Formula  Space group  Functional  Remark  Formation energy from the elements [eV/atom]
monoclinic Zn2Au2Pd5  C2/m, no. 12  optB86b-vdW  doubtful: it includes the strain energy of another functional's geometry  -0.29